Crystal; Space group; Case; Theory; Ionization potential [eV]
K1 Na1 O2 Zn1; C2/c; (001) surface plane, 6.7 Å slab; DFT (LDA); 4.11